Computed values

According to r²SCAN, B at infinite dilution in Nb4TaC4 [I4/m] has an enthalpy of solution of B substituting for C of -0.66 eV, an E_sol(B_C) at the solubility limit of 0.47 eV and a misfit volume of substitutional boron on the carbon sublattice of 2.4 Å^3.
According to r²SCAN, a dilute B solute in Y4C5 [Pbam] has an enthalpy of solution of B substituting for C of -0.54 eV, an E_sol(B_C) at the solubility limit of 0.80 eV and a misfit volume of substitutional boron on the carbon sublattice of 3.7 Å^3.